Calculated properties

According to r2SCAN+rVV10, LaTe (P6$_{3}$/mmc, no. 194) has a Re ε$_{r}$ at 633 nm wavelength of 2.3 and an ε$_{2}$ at 633 nm of 2.9.
According to r²SCAN, Zr$_{5}$Ga$_{2}$Bi$_{2}$ (Cmce, no. 64) has a D(E$_{F}$) with spin-orbit interaction of 0.70 per eV per atom.
At the r2SCAN+rVV10 level, FrGdSe$_{4}$ (P4/nbm, no. 125) shows a Fr-site V$_{zz}$ of -27.0 ×10²¹ V/m², an asymmetry parameter of the electric field gradient at Fr of 0.00, a Gd-site V$_{zz}$ of 3.41 ×10²¹ V/m², an asymmetry parameter of the electric field gradient at Gd of 0.00, a Gd quadrupolar coupling constant C$_{Q}$ (absolute value) of 105 MHz and a frequency of the uppermost Gd NQR line of 52.3 MHz.
At the r²SCAN level, SrPd$_{7}$Sn$_{2}$P$_{2}$ (C2/m, no. 12) shows a P-site V$_{zz}$ of -1.28 ×10²¹ V/m² and an asymmetry parameter of the electric field gradient at P of 0.05.
According to r²SCAN, Y$_{2}$PdAu$_{3}$ (Pmm2, no. 25) has a formation energy per atom of -0.82 eV/atom.
According to r²SCAN, Cu$_{2}$CdSiTe$_{2}$S$_{2}$ (Fmm2, no. 42) has a copper 3d occupation number per atom of 9.8, a normalized first moment of the occupied Cu 3d projected density of states about the VBM of -2.09 eV, a cadmium 4d occupation number per atom of 10, a normalized first moment of the occupied Cd 4d projected density of states about the VBM of -9.22 eV, a silicon 3p occupation number per atom of 2.3 and a tellurium 5s occupation number per atom of 1.8.
According to r2SCAN+U+rVV10 shifted to the HSE06 gap, Fe5(TeO3)6Cl2 (P1) has a refractive index n (λ → ∞) of 2.33, an ε$_{∞}$ of 5.43, an index of refraction n for 589 nm light of 2.40, a long-wavelength refractive-index anisotropy of 0.245, a birefringence at a wavelength of 589 nm of 0.177 and a direct optical absorption onset E$_{onset}$ at 1 μm⁻¹ of 1.25 eV.
At the r2SCAN+rVV10 level, In$_{4}$Sb$_{3}$As (P-43m, no. 215) shows an imaginary part of the interband dielectric function at 0.5 eV of 2.6, an imaginary part of the interband dielectric function at 0.75 eV of 2.7, an imaginary part of the interband dielectric function at 1 eV of 3.0, an imaginary part of the interband dielectric function at 1.25 eV of 3.6, an imaginary part of the interband dielectric function at 1.5 eV of 5.7 and an imaginary part of the interband dielectric function at 2 eV of 11.
At the r2SCAN+rVV10 level, Ba$_{11}$Bi$_{10}$ (I4/mmm, no. 139) shows a Ba 5d contribution to N(E$_{F}$) in states per eV per Ba atom of 0.093, a Bi 6s contribution to N(E$_{F}$) in states per eV per Bi atom of 0.012 and a Bi 6p contribution to N(E$_{F}$) in states per eV per Bi atom of 0.28.
According to r²SCAN, RhNb$_{3}$Te$_{6}$ (P6$_{3}$22, no. 182) has an average volume per atom of 24.4 Å^3/atom.
According to r2SCAN+U, Cs2GaNpBr6 (C2/m) has an energy above the hull (EAH) of 56 meV/atom and a crystallographic density D$_{x}$ of 4.35 g/cm^3.
At the r²SCAN level, CaGe$_{2}$F$_{6}$ (C2/c, no. 15) shows a Pugh ratio (K/G) of 1.14, a longitudinal speed of sound of 2.03 km s⁻¹, a S-wave velocity V$_{S}$ of 1.29 km s⁻¹, a Debye sound velocity v$_{D}$ of 1.42 km s⁻¹, a Debye temperature of 156 K and a κ$_{ph}$,min of 0.35 W/m·K.
According to r²SCAN, BaSrTcO4 (I4mm) has a conduction-band effective mass of 1.40 mₑ.
According to r²SCAN, La3Ga3Si (Imm2) has a computed band gap E$_{g}$ of 0.00 eV.
According to r2SCAN+rVV10, Er7FeI12 (R-3) has a M$_{tot}$ (excl. 4f) of 1 μB per formula unit and a magnetization excluding 4f moments of 0.017 T.
At the r²SCAN level, Ba$_{8}$MgIn$_{2}$ (Immm, no. 71) shows an on-site magnetic moment m_Mg of 0.12 μ_B and an on-site magnetic moment m_In of -0.13 μ_B.
At the r2SCAN+rVV10 level, In$_{3}$SBr$_{7}$ (P3m1, no. 156) shows a splitting of the top two valence bands of 0.00 eV.
According to r²SCAN, K$_{4}$NaMg$_{3}$F$_{12}$ (Im-3m, no. 229) has a bare Drude plasma energy of 0.96 eV, a first (lowest) plasmon energy of 0.77 eV, a transparency window width above the plasmon energy of 10.68 eV, a solar-weighted absorptance of an optically thick sample of 94 %, a T$_{lum}$ (film thickness 10 nm) of 99 % and an absorptive part ε$_{2}$ of the interband dielectric function averaged from 800 to 2500 nm of 0.28.
At the r²SCAN level, La6Ag5Sb (Immm) shows a D(E$_{F}$) with spin-orbit interaction of 0.94 per eV per atom.
According to r²SCAN, SrCa$_{2}$Zn (Immm, no. 71) has a Sr-site V$_{zz}$ of -3.57 ×10²¹ V/m², an asymmetry parameter of the electric field gradient at Sr of 0.18, a Sr quadrupolar coupling constant C$_{Q}$ (absolute value) of 26.4 MHz, a frequency of the uppermost Sr NQR line of 4.38 MHz, a Ca-site V$_{zz}$ of 1.43 ×10²¹ V/m² and an asymmetry parameter of the electric field gradient at Ca of 0.14.
At the r2SCAN+rVV10 level, Au4InBi2Sb (I4/mmm) shows a L* value of 93, a CIELAB a* (+ red, − green) of 2, a CIE 1976 b* coordinate of 0.00 and a CIELAB chroma of 2.
According to r²SCAN, Sr2In3Ga5 (P-4m2) has a Re ε$_{r}$ at 633 nm wavelength of -2.7 and an ε$_{2}$ at 633 nm of 26.
At the r²SCAN level, Rb$_{6}$SnF$_{12}$ (R-3, no. 148) shows a formation energy per atom of -2.60 eV/atom.
At the r²SCAN level, Sc$_{3}$Pt$_{2}$Zn (P-3m1, no. 164) shows a L* value of 72, a CIELAB a* (+ red, − green) of 3, a CIE 1976 b* coordinate of 21 and a CIELAB chroma of 21.